DFT results

La2MoN2O2 [P-6m2, no. 187], at 2.5 GPa by GGA-PBE => lattice constant a 3.503 Å, lattice constant c 9.951 Å, density 6.813 g/cm³, mean distance to the nearest neighbour 2.225 Å
Pt3TeSe5 [P31m, no. 157] by GGA-PBEsol => lattice constant a 6.602 Å, lattice constant c 4.936 Å, density 9.873 g/cm³, mean distance to the nearest neighbour 2.536 Å